Calculated properties

We ran ωB97M-V/SMD//B3LYP-D4 on the second transition state in the aqueous cleavage of the Ga-As bond of GaCl2(H2O)-AsH2 (a cluster model of GaAs) by acid hydrolysis with H3O⁺ (3 further explicit waters, etchant at 1 mol/L, hydrolysis; at this point: Ga-As breaks) and found that its Ga-As Wiberg bond order (bond to the leaving group) is 0.24, its IAO atomic charge at the Ga centre is 1.01 e and its q_IAO(leaving As) is 0.19 e.
We ran ωB97M-V/SMD//B3LYP-D4 on the first transition state in the aqueous cleavage of the Ga-As bond of Ga(OH)2(H2O)-AsH2 (a cluster model of GaAs) by acid hydrolysis with H3O⁺ (1 further explicit water, etchant at 1 mol/L, hydrolysis; at this point: H transfer) and found that its Ga-As Wiberg bond order (bond to the leaving group) is 0.82, its IAO atomic charge at the Ga centre is 1.17 e and its q_IAO(leaving As) is 0.11 e.
We ran ωB97M-V/SMD//B3LYP-D4 on the first transition state in the aqueous oxidation of the Ga-As bond of GaCl2(H2O)-AsH2 (a cluster model of GaAs) by Br2 (3 further explicit waters, etchant at 1 mol/L, multistep oxidation; at this point: As-Br forms and Br-Br breaks) and found that its Ga-As Wiberg bond order (bond to the leaving group) is 0.96, its IAO atomic charge at the Ga centre is 0.75 e and its q_IAO(leaving As) is -0.11 e.
When the second transition state for Ga–As bond cleavage in Ga(OH)2(H2O)-AsH2 (GaAs cluster model) by HCl in aqueous solution (3 further explicit waters, etchant at 1 mol/L, its parts already together, direct path with no adduct; at this point: Ga-Cl forms and Ga-As breaks) is calculated with ωB97M-V/SMD//B3LYP-D4, the Ga-As Wiberg bond order (bond to the leaving group) is 0.65, the IAO atomic charge at the Ga centre is 1.12 e, the q_IAO(leaving As) is 0.39 e and the Ga-Cl WBO (bond being formed) is 0.28.